With PBE, we obtain for TaRu in P4/mmm (+2% biaxial strain in the (001) plane) an out-of-plane strain ε⊥ for the (001) orientation of -2.441 %. Calculations on WSnS2Se2 in #156 with rev-vdW-DF2 yield a density of states within about 0.2 eV of the Fermi energy of 0.287 states/eV per atom. With EAM (force field), we obtain for WMo in #67 a cell volume per atom of 15.8 Å3/atom. With r²SCAN+D3(BJ), we obtain for Cd2AsCl in #156 (under 6 GPa) a cell volume per atom of 24.1 Å3/atom. With MS2, we obtain for Hf3Zr3SiC2N3 in Cm (-0.8% biaxial strain in the (001) plane) a density of states within about 0.4 eV of the Fermi energy of 0.266 states/eV per atom. Calculations on MnPd2 in Pnma with LDA yield a density of states within about 0.4 eV of the Fermi energy of 0.625 states/eV per atom and a maximum site-projected spin moment of 3.587 μ_B. Experiment gives it an ordered moment of 4 μB (orthorhombic, powder, for Mn, sample with 32 at% Mn, neutron diffraction). With PBE, we obtain for Tm9Ni7Zn12In2 in #225 a cell volume per atom of 18.9 Å3/atom. Calculations on MgGeN2 in R3m with MACE-MPA-0+D3(BJ) (machine-learned potential) yield a cell volume per atom of 12.2 Å3/atom. Calculations on Ge2SiC in #160 with MACE-MPA-0 (machine-learned potential) yield a cell volume per atom of 16.2 Å3/atom. Calculations on MgMn5S3Se3 in P3m1 with SevenNet-0 (machine-learned potential) (remark: without LO-TO splitting) yield a highest phonon wavenumber at q = 0 (without LO–TO splitting) of 305 cm-1. With HSE06@PBE, we obtain for a sheet of ZrSe2 (uniaxial strain εyy = +1.5%, y in-plane and ⊥ shortest lattice vector) a theoretical energy gap of 1.25 eV. With LDA, we obtain for GeSi9 in Cm (at 1.5 GPa) a directional harmonic mean hole mass ⟨1/mh*⟩⁻¹ of 0.208 m0. With PBEsol, we obtain for SiO2 in #70 (-0.5% strain applied along the [100] axis) a distance from O to its farthest first-shell neighbor of 1.626 Å and a mean transverse strain ε_trans of 0.155 %. With PBEsol, we obtain for Sr2MgWS6 in #87 a formation enthalpy of -1.23 eV atom⁻¹. With PBEsol, we obtain for CuNiAuZn in #216 a density of 12.22 g/cm3, an average nearest-neighbor distance of 2.570 Å, a lattice parameter along the a axis of 5.935 Å and an average Cu-site bond length (8 nearest neighbors) of 2.570 Å. With LDA, we obtain for Cu2SSe in #156 (-0.75% (0001) biaxial strain) an out-of-plane strain ε⊥ for the (0001) orientation of 0.419 %. With MACE-MPA-0 (machine-learned potential), we obtain for Hf4Zr2C3N3 in #8 (+1.2% (010) biaxial strain) a ΔE vs. the undeformed cell of 5.898 meV/atom and a mean in-plane stress (negative in compression) of 6.330 GPa. Calculations on LaSbSc2O6 in #155 with PET-MAD-S 1.6 (machine-learned potential) yield a cell volume per atom of 13.1 Å3/atom. Calculations on rhombohedral Sb (+2.25% (11-20) biaxial strain) with PBE yield a mean in-plane stress (negative in compression) of 1.349 GPa. With LDA, we obtain for Al4C2Si in R3m a density of states within about 0.2 eV of the Fermi energy of 0.416 states/eV per atom. With MACE-MPA-0 (machine-learned potential), we obtain for Co2TiAg in Pmm2 a minimum optical phonon frequency ω_min at the Γ point (imaginary modes negative) of 61.88 cm-1. Calculations on WAs2 in #12 (-1.6% (010) biaxial strain) with r2SCAN yield a density of states within about 0.2 eV of the Fermi energy of 0.383 states/eV per atom. Calculations on rock-salt CdTe in #225 (-3% (001) biaxial strain) with r2SCAN yield a density of 7.321 g/cm3, an average nearest-neighbor distance of 2.951 Å, a shortest bond length from Te to its first coordination sphere of 2.951 Å, a distance from Te to its farthest first-shell neighbor of 3.126 Å and an out-of-plane strain ε⊥ for the (001) orientation of 2.748 %. When unstrained CdTe (zincblende, F-43m) is measured, the density is 5.87 g/cm³. Calculations on BiSbSe3 in #62 with PBEsol yield a formation enthalpy of -0.31 eV atom⁻¹.